HSE gives BaAlH5 in Pna2_1, no. 33 a theoretical least direct gap of 3.80 eV.